r2SCAN+SOC run on Au2SiTe4 [I-42m], (101) surface, 10.4 Å film (remark: doubtful: it includes the strain energy of another functional's geometry) finished: specific surface energy = 0.22 J m-2